Relaxed structures from a DFT study of the recoil ejection of F from the surface of Si(110), with one H on each top Si atom, then modified (H replaced by F: 9.6 per nm²)

They can include metastable forms, forms that only their symmetry keeps from distorting, and reference structures, such as a clean host or a free molecule. Many lattices were held, and may come from another functional. Learned potentials proposed many of the starting structures, and made any amorphous part.

A slab (12 F, 12 H and 60 Si atoms), relaxed in r2SCAN with the first 24 atoms held:
84
Lattice="11.531 0 0 0 10.8715 0 0 0 24.2" pbc="T T F"
H 0 0.874 2
H 3.844 0.874 2
H 7.687 0.874 2
H 1.922 3.203 2
H 5.766 3.203 2
H 9.609 3.203 2
H 0 6.309 2
H 3.844 6.309 2
H 7.687 6.309 2
H 1.922 8.639 2
H 5.766 8.639 2
H 9.609 8.639 2
Si 0 0 3.214
Si 3.844 0 3.214
Si 7.687 0 3.214
Si 1.922 4.077 3.214
Si 5.766 4.077 3.214
Si 9.609 4.077 3.214
Si 0 5.436 3.214
Si 3.844 5.436 3.214
Si 7.687 5.436 3.214
Si 1.922 9.513 3.214
Si 5.766 9.513 3.214
Si 9.609 9.513 3.214
Si 0.001 1.354 5.128
Si 3.845 1.355 5.127
Si 7.687 1.355 5.127
Si 1.923 2.713 5.128
Si 5.766 2.714 5.127
Si 9.609 2.713 5.127
Si 0.001 6.79 5.128
Si 3.845 6.791 5.127
Si 7.687 6.791 5.127
Si 1.923 8.149 5.128
Si 5.766 8.15 5.127
Si 9.609 8.149 5.127
Si 1.922 4.074 7.049
Si 9.61 4.074 7.047
Si 0.001 5.432 7.048
Si 3.843 5.426 7.042
Si 7.689 5.427 7.043
Si 1.922 9.51 7.049
Si 9.61 9.51 7.047
Si 0.001 10.867 7.048
Si 3.843 10.862 7.042
Si 7.689 10.863 7.043
Si 5.766 4.069 7.052
Si 5.766 9.505 7.052
Si 3.839 1.345 8.962
Si 7.694 1.346 8.964
Si 0.001 1.369 8.959
Si 1.928 2.727 8.977
Si 5.766 2.704 8.972
Si 9.605 2.728 8.975
Si 0.001 6.805 8.959
Si 3.839 6.781 8.962
Si 7.694 6.782 8.964
Si 5.766 8.14 8.972
Si 1.928 8.163 8.977
Si 9.605 8.164 8.975
Si 0.001 0.015 10.881
Si 1.915 4.1 10.903
Si 5.767 4.08 10.891
Si 9.618 4.102 10.9
Si 3.85 5.427 10.89
Si 7.682 5.428 10.893
Si 0.001 5.45 10.881
Si 1.915 9.536 10.904
Si 5.767 9.515 10.891
Si 9.618 9.538 10.9
Si 3.85 10.863 10.891
Si 7.682 10.864 10.893
F 0.002 0.963 12.185
F 3.892 0.966 12.174
F 7.639 0.959 12.184
F 1.872 3.184 12.227
F 5.768 3.183 12.229
F 9.658 3.178 12.218
F 0.002 6.399 12.185
F 3.892 6.401 12.175
F 7.639 6.395 12.183
F 1.872 8.619 12.227
F 5.768 8.619 12.229
F 9.658 8.613 12.218
